According to rev-vdW-DF2, atomic B on B-precovered Mo(321) (23.4 B/nm²) (1.11 nm² of surface per periodic cell) (remark: the layer has a lower arrangement that the search missed) has a shortest adsorbate-surface B-B bond length of 1.64 Å and a shortest B–Mo bond length between adsorbate and surface of 2.15 Å.